Computed values

crystal, space group, system, functional, result
TaSn2S3Se3, P3m1, "neutral Ta vacancy, 36-atom cell, from the pure elements", rVV10, energy of formation 2.48 eV
monoclinic InTi2ZrB, No. 10, "substitutional Nb impurity at the Zr site, substitution level 1/6", r2SCAN meta-GGA, unit-cell edge length a 4.359 Å; unit-cell edge length b 4.358 Å; length of lattice vector c 4.565 Å; avg. dopant–NN distance (2 neighbors) 2.225 Å; lattice volume change on a per-atom basis -1.117 %